formula	case	theory	remark	net spin on the atom (in its Voronoi cell) [electrons]
m-hafnium oxide	In_Hf–Cu_i, charge -1, spin 1/2, about C1 symmetry, nucleus: Hf with 7 O at 2.08 to 2.30 Å and 1 Cu at 2.58 Å, 2.58 Å from the atom with the most spin	DD-PBE0 on HSE06 geometries	this charge is never the stable one	0.165